regular indium-oxygen bond near the interface of amorphous Al2O3 on amorphous InGaZnO4, 2.0 Å into the amorphous InGaZnO4 from interface 1, total charge 0, reaction: among the atoms of In-O + HF, a step that breaks In-O, In-O, In-O, In-O, Zn-O, O-Al and O-H and forms In-O, In-O, In-F, In-O, O-Al, O-Al and O-H / HSE06 + transition-state theory with a kT/h prefactor (remark: one path at one site in one model; a more direct path may be much lower; may include a change elsewhere in the stack; not checked against measurements) / log10 kf (kf in s⁻¹, ZPE-corrected) at 125 °C 3.4 / log10 kf (kf in s⁻¹, ZPE-corrected) at 400 °C 7.5 / decadic logarithm of the ZPVE-corrected rate constant of the reverse reaction in s⁻¹ at 125 °C -4.1 / decadic logarithm of the ZPVE-corrected rate constant of the reverse reaction in s⁻¹ at 400 °C 3.1
silicon dangling bond backed by two Si and one O near the interface of SiO2 on Si0.75Ge0.25(001) biaxially strained to Si, 0.7 Å into the Si0.75Ge0.25 from interface 2, total charge 0, reaction: Si-H → bare Si + H in a nearby bond / RPBE + transition-state theory with a kT/h prefactor (remark: one path at one site in one model; the same calculation in HSE06 missed its lab check) / log10 kf (kf in s⁻¹, ZPE-corrected) at 125 °C -19.7 / log10 kf (kf in s⁻¹, ZPE-corrected) at 400 °C -6.2 / decadic logarithm of the ZPVE-corrected rate constant of the reverse reaction in s⁻¹ at 125 °C 4.9 / decadic logarithm of the ZPVE-corrected rate constant of the reverse reaction in s⁻¹ at 400 °C 8.4